We ran r²SCAN+SOC on Ni7AgB4 [Amm2, orthorhombic] (far configuration) (remark: doubtful: it includes the strain energy of another functional's geometry) and found that its pair association energy (negative favors association) is -0.266 eV.
When TiPd5Cu2 (100) [I4/mmm, tetragonal] (5.9 Å thick film) is calculated with PET-MAD-S 1.6 (machine-learned potential), the specific surface energy is 1.92 J/m^2.
When Pt5Al [P4/mmm] is calculated with WC, the average DOS within approximately ±0.2 eV of the Fermi level is 1.137 states/eV per atom.
When Ru3Co2 (10-10) [P-3m1, trigonal] (9.1 Å thick film) is calculated with r2SCAN meta-GGA, the net spin moment is 0.85 μ_B/atom.